- NiFe2CrTi4 [R3m, rhombohedral], neutral Cr-on-Ni antisite, 32-atom cell: r²SCAN electronic density of states near the Fermi level (within about 0.4 eV) 0.741 states/eV per atom, spin polarization P close to the Fermi level -31.66 %, net spin magnetic moment per cell 7.128 μB, highest spin moment of any atom 1.858 μB